C96H54 model of a-C:H at 36 at% H, one HF molecule, at the bottleneck of one cell, ring of 26 C atoms, centered 1.44 Å from the nearest atom of the unperturbed glass, shortest H–C distance 1.64 Å; r²SCAN on r²SCAN+rVV10 geometries (remark: not checked against measurements; the glass is a bond-switching model); E_a for permeation (highest transition state on the easiest route through the glass vs. the free gas): 0.96 eV; bottleneck energy of the easiest diffusion path through the glass, relative to the most stable site: 1.28 eV